DFT results

[r2SCAN] ZnGa (C2/m, No. 12): formation energy = 0.07 eV/atom